Calculated properties

a free-standing (001) film of 6 cation layers cut from polar orthorhombic (Pca21) ZrO2, polar axis c, with 1 H2O taken up on each face per 27 Å² cell, faces named by its polarization as cut by r2SCAN+rVV10 (remark: this method missed its lab check; the film left that phase as it relaxed, and what it became depends on the search; rough, as the bare film leaves this phase) => average adsorption energy E_ads per H2O molecule, referenced to the clean slab (negative if favourable) -1.805 eV
4H-silicon carbide, substitutional beryllium impurity at the silicon site complexed with the fluorine interstitial, 4H phase, S = 1/2 center at the Si h site, net charge 0 e, local symmetry close to Cs by HSE => combined contribution of all beryllium atoms to the net spin magnetisation 0.04 electrons, combined contribution of all carbon atoms to the net spin magnetisation 0.89 electrons, combined contribution of all fluorine atoms to the net spin magnetisation 0.03 electrons, combined contribution of all silicon atoms to the net spin magnetisation 0.04 electrons